First-principles data

When a free-standing (110) film of 8 cation layers cut from monoclinic (P21/c) ZrO2 (with 1 HCl taken up on each face per 39 Å² cell) is calculated with r2SCAN+rVV10 (remark: not checked against measurements), the deviation of the cation interplanar spacing d_1,2 from its bulk value (planes indexed from the surface, averaged over the two film surfaces) is -9.1 %, the deviation of the cation interplanar spacing d_2,3 from its bulk value (planes indexed from the surface, averaged over the two film surfaces) is 3.8 %, the deviation of the cation interplanar spacing d_3,4 from its bulk value (planes indexed from the surface, averaged over the two film surfaces) is -2.6 % and the deviation of the cation interplanar spacing d_4,5 from its bulk value (planes indexed from the surface, averaged over the two film surfaces) is 1.6 %.

When a free-standing Hf0.5Zr0.5O2 slab (parent phase: polar orthorhombic Pca21, orientation: (001), cation layers: 6) (polar axis c, Hf and Zr in alternate planes, with 1 × (O replaced by 2 Cl) on each face per 26 Å² cell, faces named by its polarization as cut) is calculated with r2SCAN+rVV10 (remark: not checked against measurements; the film left that phase as it relaxed, and what it became depends on the search), the deviation of the cation interplanar spacing d_1,2 from its bulk value (planes indexed from the surface with positive polarization charge) is -6.5 %, the deviation of the cation interplanar spacing d_2,3 from its bulk value (planes indexed from the surface with positive polarization charge) is 11.8 %, the deviation of the cation interplanar spacing d_3,4 from its bulk value (planes indexed from the surface with positive polarization charge) is -8.6 %, the deviation of the cation interplanar spacing d_4,5 from its bulk value (planes indexed from the surface with positive polarization charge) is 11.9 % and the deviation of the cation interplanar spacing d_5,6 from its bulk value (planes indexed from the surface with positive polarization charge) is -7.8 %.